With PET-OMAD-S (machine-learned potential), we obtain for ordered Ga₀.₇₅Al₀.₂₅As [#25] (+2% [100] uniaxial strain) an E_strain of 2.544 meV per atom and a uniaxial tensile stress (negative in compression) of 1.807 GPa.
With PBE+D3(BJ), we obtain for trigonal Te [#152] (sheared by +3% between the [11̄00] and [0001] axes) an E_strain of 4.592 meV per atom and a shear stress σs of 1.578 GPa.
With non-SCC DFTB (tight binding), we obtain for orthorhombic tridymite (SiO₂) [#20] (biaxial ε∥ = +2%, (001) plane) an E_strain of 2.654 meV per atom and a mean in-plane stress σ∥ (positive = tensile) of 1.522 GPa.
With MACE-MPA-0 (machine-learned potential), we obtain for TaSi2CGe2 [P3m1] (-3% biaxial strain in the (0001) plane) an E_strain of 9.556 meV per atom and a mean in-plane stress σ∥ (positive = tensile) of -2.785 GPa.
Calculations on ZrCl₃ [#193] (+1.5% [11̄00] uniaxial strain, lateral dimensions fixed) with PBE+D3(BJ) yield an E_strain of 0.162 meV per atom and a uniaxial tensile stress (negative in compression) of 0.297 GPa.
Calculations on Sn5Si7 [P3m1] (-0.8% biaxial strain in the (10-10) plane) with GGA-PBE yield an E_strain of 0.625 meV per atom and a mean in-plane stress σ∥ (positive = tensile) of -0.783 GPa.
Calculations on zincblende GaAs (-1% [111] uniaxial strain) with r2SCAN meta-GGA yield an E_strain of 1.025 meV per atom and a uniaxial tensile stress (negative in compression) of -1.421 GPa.
Calculations on ZrNbC₂ [#166] (-0.75% [0001] uniaxial strain) with optB88-vdW (remark: doubtful: it includes the strain energy of another functional's geometry) yield an E_strain of 1.558 meV per atom.
Calculations on trigonal Se [#154] (+2% [0001] uniaxial strain, lateral dimensions fixed) with r²SCAN+rVV10 (remark: doubtful: it relaxed to a cell whose proportions differ from the given one's by over 8%) yield an E_strain of 2.758 meV per atom and a uniaxial tensile stress (negative in compression) of 1.774 GPa.
With optB88-vdW, we obtain for ordered Hf₀.₅Ti₀.₅Cl₄ [#3] (+1.5% [001] uniaxial strain) an E_strain of 0.334 meV per atom and a uniaxial tensile stress (negative in compression) of 0.261 GPa.
With GFN1-xTB (tight binding), we obtain for ordered In₀.₅Ga₁.₅O₃ [#146] ((0001) in-plane biaxial strain of +3%, no out-of-plane cell relaxation) an E_strain of 18.12 meV per atom and a mean in-plane stress σ∥ (positive = tensile) of 8.075 GPa.
With EAM (force field), we obtain for bcc Fe [Im-3m] (+2% biaxial strain in the (001) plane) an E_strain of 6.304 meV per atom and a mean in-plane stress σ∥ (positive = tensile) of 4.351 GPa.
Calculations on InB₂P₃ [#146] (biaxial ε∥ = +1%, (112̄0) plane) with MACE-MPA-0+D3(BJ) (machine-learned potential) yield an E_strain of 1.628 meV per atom and a mean in-plane stress σ∥ (positive = tensile) of 1.667 GPa.
With GGA-PBEsol, we obtain for YSc₂In₂N₅ [#160] ((0001) in-plane biaxial strain of +2%, no out-of-plane cell relaxation) an E_strain of 13.68 meV per atom and a mean in-plane stress σ∥ (positive = tensile) of 8.695 GPa.
With EAM (force field), we obtain for Fe5Pt3Ni4 [Pm] (+2.4% biaxial strain in the (001) plane) an E_strain of 10.41 meV per atom and a mean in-plane stress σ∥ (positive = tensile) of 5.606 GPa.
Calculations on PbCd₂S₃ [#9] (-1.2% [010] uniaxial strain) with SevenNet-l3i5 (machine-learned potential) yield an E_strain of 0.151 meV per atom and a uniaxial tensile stress (negative in compression) of -0.132 GPa.